* amorphous InGaZnO4 (a-InGaZnO4), Zn atom (neighbours O at 1.94, 1.96, 1.97 and 2.13 Å; nearest metal Zn at 2.87 Å; 2.11 Å from the defect) at an O vacancy (charge +2; the missing O was bonded to 1 In and 3 Zn; nearest metals Zn at 2.0 Å, Zn at 2.1 Å, In at 2.3 Å, Zn at 2.6 Å and In at 3.2 Å): HSE06 ΔSCF on r2SCAN geometries (remark: not checked against measurements; a learned potential made the glass; without the cell's charged background, about 0.2 eV higher per unit of positive charge) Zn 2p BE shift vs. mean Zn BE of the defect-free film 0.27 eV